According to r2SCAN+rVV10, PaGeTe (space group I4/mmm) has a volumetric mass density of 9.64 g/cm³, an energy above the lowest-energy combination of other phases of -80 meV atom⁻¹, an atomization energy per atom of 5.33 eV/atom and a N(EF) of 0.86 per eV per atom.